Calculated properties

orthorhombic Ti4GeN2 [Cmcm], Zr replacing Ti (14-fold site), 1/24 substitution by r²SCAN => density of states within about 0.4 eV of the Fermi level 0.473 states/eV per atom